Pd5ZnP in P4/mmm, No. 123 was studied in r2SCAN meta-GGA, where its volume-normalized absorption cross section of a small nanosphere in water (400–700 nm) equals 15 μm²/μm³ and its volume-normalized absorption cross section of a small nanosphere in water (700–1350 nm) equals 4.4 μm²/μm³. BaPd2Al in P63/mmc was studied in r2SCAN meta-GGA, where its volume-normalized absorption cross section of a small nanosphere in water (400–700 nm) equals 29 μm²/μm³ and its volume-normalized absorption cross section of a small nanosphere in water (700–1350 nm) equals 5.3 μm²/μm³. V2Ni6Cu in P4_2/mnm, No. 136 was studied in r2SCAN meta-GGA, where its volume-normalized absorption cross section of a small nanosphere in water (400–700 nm) equals 7.7 μm²/μm³ and its volume-normalized absorption cross section of a small nanosphere in water (700–1350 nm) equals 2.7 μm²/μm³. ZrZn2 in P6_3/mmc, No. 194 was studied in r2SCAN meta-GGA, where its volume-normalized absorption cross section of a small nanosphere in water (400–700 nm) equals 17 μm²/μm³ and its volume-normalized absorption cross section of a small nanosphere in water (700–1350 nm) equals 6.1 μm²/μm³.